Computed values

Calculations on a (001) slab of PrIr₂Si₂ [Pnma, No. 62] with r2SCAN yield a specific surface energy of 1.47 J/m².
With r2SCAN, we obtain for a (011̄5) slab of Mn₂Co₄AlSn [R3̄m, No. 166] a specific surface energy of 2.20 J/m².
Calculations on the (10-10) surface of Ta2MoN3 [P-62m] with r2SCAN yield a specific surface energy of 2.60 J/m².
Calculations on a (112) slab of CuAl2-type dimolybdenum boride with r2SCAN yield a specific surface energy of 3.25 J/m².
With r2SCAN+D4, we obtain for a (102) slab of hafnium(I) chloride [P4/nmm, No. 129] (remark: perhaps lowered by a distortion) a specific surface energy of 0.21 J/m².
Calculations on a (123̄2) slab of neodymium(III) nitride [R3m, No. 160] with r2SCAN+rVV10 yield a specific surface energy of 1.52 J/m².
Calculations on a (100) slab of Mg₄P₆ON₁₂ [I4̄3m, No. 217] with r2SCAN yield a specific surface energy of 2.19 J/m².
With r2SCAN+rVV10, we obtain for a (011̄2) slab of magnesium carbodiimide [R3̄m, No. 166] a specific surface energy of 0.69 J/m².
With r2SCAN+rVV10, we obtain for a (312) slab of Ba₄PtSb₂ [I4̄2d, No. 122] a specific surface energy of 0.64 J/m².
Calculations on a (114) slab of TaNi₂B₂ [I4/mmm, No. 139] with r2SCAN yield a specific surface energy of 3.07 J/m².
Calculations on the (010) surface of Ho2Pt [Pnma] with r2SCAN yield a specific surface energy of 1.17 J/m².
With r2SCAN, we obtain for a (0001) slab of Tc₂Os₃C [P6₃/mmc, No. 194] a specific surface energy of 2.68 J/m².